Calculated properties

formula  symmetry  case  functional  remark  result  observed
ordered Sn0.5Ge0.25Si0.25(11-20) surface  R3m  8.6-Å-thick slab passivated with hydrogen  r2SCAN+D3(BJ)  -  E_vac − E_CBM 3.44 eV  -
PbMg2IBr5  Pm  -  PBEsol+D3(BJ)  -  calculated VBM–CBM gap 2.39 eV  -
BiInSe2Te  R3m  ultrathin sheet, 3L  HSE06 hybrid DFT  doubtful  ionization energy 5.69 eV  -
PtNi3(110) surface  C2/m  film thickness 8.8 Å  r2SCAN meta-GGA  -  DOS within ~0.2 eV of EF 0.899 states/eV per atom; spin polarisation of the electronic states near the Fermi level -67.47 %; maximum local spin moment 0.999 μB  -
luzonite-type InGa3P4  P-43m  -  DFT (PBE)  -  vt (polycrystal) 3.252 km s⁻¹; Debye temperature ΘD from the average sound velocity 382.2 K  -
Ca2CuO2Cl2(100) surface  I4/mmm  film thickness 5.7 Å  DFT-LDA  -  avg. NN distance rNN 2.261 Å; slab thickness between the outermost nuclei 3.974 Å; shortest interatomic distance 1.883 Å  -
TiNbC2(11-20) surface  R-3m  film thickness 7.7 Å  DFT-LDA  -  WF 4.18 eV  -
KNaPd4O6  R3m  -  DFT (PBE)  -  ΔH_mix relative to KPd2O3 (R-3m) and NaPd2O3 (R-3m) 11.65 meV/atom  -
rhombohedral LaAlO3  R-3c  (11-20) surface, 10.7 Å film  DFT (PBEsol)  -  E_vac − E_CBM 2.57 eV  -
rock-salt InN(001) surface  Fm-3m  film thickness 9.3 Å  LDA (VWN)  -  calculated VBM–CBM gap 0.00 eV  bulk InN (wurtzite, P63mc): band gap 0.7 eV (298 K, approximate)
InS  -  P_S in a sheet, 12.5% P doping  DFT (PBEsol)  -  ionization energy 5.93 eV  -
Ta2NiSe5  -  ultrathin sheet  DFT (PBEsol)  -  calculated VBM–CBM gap 0.00 eV  -